DFT results

When the gas-phase dissociation Mn(EtCp)2⁻ → Mn(EtCp)⁻ + EtCp is calculated with ωB97M-V//ωB97X-D3(BJ) (remark: not checked against measurements; the double hybrid and the other functionals disagree), the fragmentation energy at 0 K is 2.71 eV.
We ran B2GP-PLYP-D3(BJ)//ωB97X-D3(BJ) on the gas-phase dissociation SiMe2Cl2 → SiMe2Cl + Cl (remark: not checked against measurements) and found that its bond dissociation energy (BDE) at 0 K is 4.87 eV.
When perovskite CaTiO3 with 2 Y for Ti and 1 O vacancy in 8 formula units (lowest arrangement found, stress-free, space group P1, pseudocubic axes a ≤ b ≤ c, single domain at 0 K and fixed strain) is calculated with r2SCAN+rVV10 with PBEsol's Born charges and ε∞ (remark: this method missed its lab check; the cell is polar, so this may be a frozen ferroelectric's response; r2SCAN+rVV10 overestimates undoped CaTiO3's permittivity), the directionally averaged static relative permittivity ε$_r$ is 32.0, the static dielectric constant along a is 44.8, the total (electronic + ionic) dielectric constant along b is 29.4 and the static ε$_r$ along c is 21.9.
We ran PBE0-D3(BJ)//ωB97X-D3(BJ) on the gas-phase dissociative ionization e⁻ + Si(nBu)F2 → Si(nBu)F + F⁺ + 2 e⁻ (remark: not checked against measurements) and found that its 0 K thermochemical threshold energy is 22.65 eV.
When adsorbed SiH$_2$Cl$_2$ on Co/Si-terminated CoSi$_2$(110) is calculated with optB88-vdW//rev-vdW-DF2 (remark: the same calculation in rev-vdW-DF2 missed its lab check; some starts fell apart, so it may be short-lived), the E$_{ad}$ (negative = bound) is -0.50 eV and the reaction energy to form it from the gases HCl, SiH$_4$ and H$_2$ is -2.15 eV.
When gaseous AgCl(CNMe)⁺ (doublet, cation of: chloro(methyl isocyanide)silver) is calculated with ωB97X-D3(BJ), the Ag-Cl internuclear distance is 2.372 Å, the central atom–ligand distance d(Ag–C) is 2.091 Å and the angle C-Ag-Cl is 179 °.
We ran r2SCAN on an O atom (bonded to 2 In and 1 Zn; 2.92 Å from the defect) at an O vacancy holding one H (charge +1; as H on metal; the missing O was bonded to 2 In, 1 Ga and 1 Zn; nearest metals In at 1.8 Å, Zn at 2.2 Å, Ga at 2.2 Å, In at 2.5 Å and Zn at 3.4 Å) in a-In–Ga–Zn–O with cation ratio In:Ga:Zn = 1:3:6 (remark: not checked against measurements; a learned potential made the glass; includes a lasting rearrangement of the glass; without the cell's charged background, about 0.2 eV higher per unit of positive charge; with the core hole its sign may differ) and found that its O 1s XPS binding energy shift (initial-state approximation) referenced to the mean of all O sites in the defect-free film is -0.57 eV and its O 1s binding energy shift in the initial-state approximation, relative to the same atom without the defect is -0.23 eV.
We ran r2SCAN+rVV10 on rev-vdW-DF2 geometries on an ordered monolayer of the carboxylic acid C9H18O2 (R-COOH → RCOO* + ½ H2, R = octyl) on pristine W(110) (remark: not checked against measurements; a small difference, which magnifies errors; at one density or more, a carboxylate has bent over, and binds through its carbon too) and found that its ΔE$_{rxn}$ per additional molecule for a coverage change from 3.54 to 4.04 nm⁻² (exothermic if negative) is -1.8 eV and its ΔE$_{rxn}$ per additional molecule for a coverage change from 4.04 to 4.72 nm⁻² (exothermic if negative) is -3.1 eV.
We ran ωB97M-V without VV10//ωB97X-D3(BJ) on gaseous MoCl5(NHtBu) (name: (tert-butylamido)pentachloromolybdenum) (remark: not checked against measurements) and found that its mean static electronic polarizability ⟨α⟩ is 28.5 Å³.
When the gas-phase dissociative electron attachment e⁻ + SnMe2Cl2 → SnMe2Cl + Cl⁻ is calculated with CCSD(T)//ωB97X-D3(BJ) (remark: not checked against measurements), the 0 K thermochemical threshold energy is 0.54 eV.
When (benzene)(1,3-cyclohexadiene)ruthenium adsorbed on a full inhibitor layer of (dimethylamino)trimethylsilane (bound by SiMe3(NMe2) + H* → SiC3H9* + C2H7N; 2.8 per nm²) on a-SiO$_2$ with a surface OH coverage of 4.1 per nm² (1.45 nm² periodic slab model) is calculated with transition-state theory on HSE06-D3(BJ)//r2SCAN+rVV10 (remark: not checked against measurements; one patch of a glass that a learned potential made; the slab has a lower form; with estimated vibrations), the Arrhenius parameter E$_a$ of molecular desorption at 250 °C is 0.57 eV, the 150 °C rate constant for desorption as the intact molecule, as log10(k/s⁻¹) is 11.1 and the 250 °C rate constant for desorption as the intact molecule, as log10(k/s⁻¹) is 12.5.
When interstitial C in cubic Ni$_3$Si (Pm$\bar{3}$m, cubic) (most favorable C site, 6-fold coordinated by Ni, μ_C = μ(diamond)) is calculated with r2SCAN (remark: not checked against measurements), the heat of solution without zero-point correction is 1.54 eV.
We ran transition-state theory on optB88-vdW//r2SCAN+rVV10 (no better than guessing on published processes) on the initial uptake of RuO4 after the inhibitor (dimethylamino)dimethyl(octyl)silane (100 Pa; a layer with a one-molecule gap in each cell wherever it stays, which leaves SiOCH with none) on uncovered Cu(111) compared with a SiOCH surrogate, methylated amorphous SiO$_2$ carrying 2.8 Si-bound CH$_3$ and 1.4 OH per nm² (P$_{prec}$ = 10 Pa) (remark: r2SCAN+rVV10 missed its lab check on sticking probabilities; first steps on ideal surfaces, not a film's selectivity; one patch of a glass that a learned potential made; the slab may have a lower form; this approach missed its lab check on selectivity; uptake on Cu(111) may be too high; uptake on SiOCH may be too low) and found that its base-10 logarithm of the uptake rate on Cu(111) relative to SiOCH at 150 °C is 12.0, its base-10 logarithm of the uptake rate on Cu(111) relative to SiOCH at 250 °C is 10.5 and its base-10 logarithm of the uptake rate on Cu(111) relative to SiOCH at 350 °C is 9.5.
We ran transition-state theory on rev-vdW-DF2//r2SCAN+rVV10 on SiH3Cl adsorbed on Si(100) (2×1) reconstructed surface with every dimer atom capped by one H (in-plane cell area 1.18 nm², pressure of the gas 10 Pa) (remark: not checked against measurements) and found that its base-10 logarithm of the equilibrium fractional coverage of the intact adsorbate at 250 °C, without reactions is -9.4.
We ran r2SCAN+rVV10 on zinc blende AlN with Zn on 16.7% of the cation sites and Si on 16.7% of the cation sites (stress-free, one quasi-random Al32Zn8Si8N48 cell) and found that its mean Bader charge on Al atoms is 2.50 e, its mean Bader charge on Si atoms is 3.14 e, its mean Bader charge on Zn atoms is 1.09 e and its mean Bader charge on N atoms is -2.37 e.
We ran r2SCAN+rVV10 on the reaction Si2H6(g) → SiH3* + SiH3* (dissociative adsorption) at neighbouring atoms of two dimers in one row (bare Ge and bare Ge) on otherwise H-covered Si(001)-2×1 (2.36 nm² cell) and found that its d(Si–Ge) in the product (shorter of the two new bonds) is 2.37 Å and its R_Si–Ge (product, longer of two bonds formed) is 2.38 Å.
We ran LAK on r2SCAN geometries on an O atom (of a hydroxyl; neighbours Zn at 2.00 Å (which has 4 O), Zn at 2.15 Å (4 O), In at 2.18 Å (6 O); H at 0.979 Å; 0.98 Å from the defect) at interstitial H (charge +1; as a hydroxyl; nearest metals Zn at 2.5 Å, Zn at 2.5 Å, In at 2.6 Å, Zn at 2.7 Å and Ga at 3.1 Å) in amorphous InGaZnO4 (remark: such values missed their lab check; a learned potential made the glass; includes a lasting rearrangement of the glass; the sign means little, as η is near 1) and found that its electric quadrupole coupling constant C_Q of the O-17 nucleus is -5.81 MHz and its η (EFG) is 0.74.
We ran r2SCAN on an O atom (bonded to 3 Ga; 2.72 Å from the defect) at an O vacancy holding one H (charge -1; as H on metal; the missing O was bonded to 3 Ga; nearest metals Ga at 1.1 Å, Ga at 1.6 Å, Ga at 2.5 Å, Ga at 3.1 Å and Ga at 3.4 Å) in amorphous Ga2O3 (remark: such values missed their lab check; a learned potential made the glass; metals trap two of the electrons, and in HSE06 such forms are almost never as stable as charge +1) and found that its electric quadrupole coupling constant C_Q of the O-17 nucleus is 6.51 MHz and its η (EFG) is 0.33.
We ran ωB97X-D3(BJ) on gaseous AlMe2(GeH3)⁺ (doublet, cation of: (germyl)dimethylaluminium) and found that its charge on the Al atom from Hirshfeld population analysis (HPA) is 0.69 e, its sum of Hirshfeld atomic charges within each CH3 ligand is -0.04 e, its Hirshfeld charge on the germyl ligand is 0.38 e, its Hirshfeld spin population on the Al atom is 0.23, its Hirshfeld spin population on each methyl ligand is 0.08 and its Hirshfeld spin population on the germyl ligand is 0.62.
When the reaction iPrOH → OiPr* + H* (by O-H scission; iPrOH = isopropanol) on bare Ru(0001) surface (1.01 nm² periodic slab model) is calculated with rev-vdW-DF2//r2SCAN+rVV10 (remark: r2SCAN+rVV10 missed its lab check on barriers), the activation energy from the adsorbed state is 0.70 eV and the transition-state energy relative to the separated reactants is -0.19 eV.
We ran r2SCAN+rVV10 on epitaxial Nb strained to the in-plane lattice of W(110) (2 atomic layers thick) and found that its electron work function is 4.80 eV, its nearest-neighbor distance from the first layer to substrate W is 2.80 Å, its net Bader charge per atom of the first layer is 0.33 e, its absolute Hirshfeld spin moment per atom of the top layer is 0.00 μB and its ε$_d$ − E$_F$ (top layer) is 1.01 eV.
We ran r2SCAN on the (110) antiphase boundary in cubic CdTe (F$\bar{4}$3m, cubic) (translated parallel to the fault from the ideal position, 10×10²⁰ conduction electrons per cm³) and found that its dilatation normal to the fault plane is 0.191 Å.
When interstitial H in amorphous In-Zn-O with an In/Zn atomic ratio of 1/1 is calculated with HSE06 (relaxed in HSE06) (remark: a learned potential made the glass; not checked against measurements; some of its traps are shallow in r2SCAN, and may ionise in a larger cell), the inter-site SD of the energy change on going from the hydride to a hydroxyl beside two trapped electrons at net charge -1 is 0.54 eV.
We ran r2SCAN on wurtzite Al0.67Sc0.33N with Si on 12.5% of the cation sites and compensating vacancies on 4.17% of the cation sites (stress-free, one quasi-random Al24Sc16Si6N48 cell) (remark: not checked against measurements) and found that its a-axis lattice parameter is 3.247 Å and its unit-cell dimension along the c axis is 5.000 Å.